First-principles data

## amorphous HfO₂ with 6.7 OH groups/nm², S atom (in a molecule with no bond to the surface; bonded to 2 C) of intact adsorbed thiophene, surface coverage 0.84 nm⁻²
PBEsol ΔSCF on r²SCAN+rVV10 geometries results
remark: not checked against measurements; one small patch, and a learned potential made the glass
core-level S 2p3/2 binding-energy shift (relative to S bonded to 2 C in gaseous thiophene): -1.06 eV